Q: What does r2SCAN give for Fe₃Cu (Cmmm)?
A: The elastic constant (C44) is 25.8 GPa, the elastic constant (C55) is 112 GPa and the elastic constant (C66) is 119 GPa.

Q: What does r2SCAN+rVV10 give for Ba2MnGaTe5 (Cmc21)?
A: The elastic constant (C44) is 8.7 GPa, the elastic constant (C55) is 24.3 GPa and the elastic constant (C66) is 17.1 GPa.

Task: estimate the r2SCAN result for La₂Ir₂Al (C2/c).
Answer: elastic constant (C44) 24.6 GPa, elastic constant (C55) 28.3 GPa, elastic constant (C66) 29.1 GPa, elastic constant (C15) -7.4 GPa, elastic constant (C25) 6.3 GPa and elastic constant (C35) 0.6 GPa

Task: estimate the r2SCAN result for monazite-type PuPO₄.
Answer: elastic constant (C46) -10.4 GPa

Q: What does r2SCAN give for BaCaPdSi₃ (Fmmm)?
A: The elastic constant (C44) is 19.0 GPa, the elastic constant (C55) is 44.2 GPa and the elastic constant (C66) is 32.2 GPa.

Task: estimate the r2SCAN result for Li2S2O7 (Pnma).
Answer: elastic constant (C11) 99.4 GPa, elastic constant (C12) 13.4 GPa, elastic constant (C13) 28.6 GPa, elastic constant (C22) 78.2 GPa, elastic constant (C23) 23.9 GPa and elastic constant (C33) 50.5 GPa

Q: What does r2SCAN give for BaHfWN4 (P21/m)?
A: The elastic constant (C44) is 8.8 GPa, the elastic constant (C55) is 24.9 GPa, the elastic constant (C66) is 15.8 GPa, the elastic constant (C15) is -20.7 GPa, the elastic constant (C25) is -5.6 GPa and the elastic constant (C35) is -12.6 GPa.

Q: What does r2SCAN+U give for Ce₂NCl₃ (Ibam)?
A: The elastic constant (C11) is 72.6 GPa, the elastic constant (C12) is 35.2 GPa, the elastic constant (C13) is 19.4 GPa, the elastic constant (C22) is 86.6 GPa, the elastic constant (C23) is 32.2 GPa and the elastic constant (C33) is 107 GPa.

Task: estimate the r2SCAN result for CuAuIn₂S₄ (Fmm2).
Answer: elastic constant (C11) 133 GPa, elastic constant (C12) 25.8 GPa, elastic constant (C13) 46.2 GPa, elastic constant (C22) 74.9 GPa, elastic constant (C23) 39.3 GPa and elastic constant (C33) 67.8 GPa

Task: estimate the r2SCAN result for Zn3Al13 (Amm2).
Answer: elastic constant (C11) 138 GPa, elastic constant (C12) 60.4 GPa, elastic constant (C13) 63.2 GPa, elastic constant (C22) 140 GPa, elastic constant (C23) 74.2 GPa and elastic constant (C33) 142 GPa

Q: What does r2SCAN+rVV10 give for Y8Ge3AsTe4 (R-3m)?
A: The elastic constant (C11) is 130 GPa, the elastic constant (C12) is 33.9 GPa, the elastic constant (C13) is 44.8 GPa, the elastic constant (C33) is 114 GPa, the elastic constant (C44) is 57.1 GPa and the elastic constant (C14) is -17.5 GPa.

Task: estimate the r2SCAN+rVV10 result for BaIrSi (P4/nmm).
Answer: elastic constant (C11) 141 GPa, elastic constant (C12) 41.3 GPa, elastic constant (C13) 14.0 GPa, elastic constant (C33) 28.4 GPa, elastic constant (C44) 9.0 GPa and elastic constant (C66) 74.3 GPa